r2SCAN meta-GGA gives the silicon(100)/molybdenum disilicide interface, with interfacial Al an interfacial energy of 1.67 J m⁻².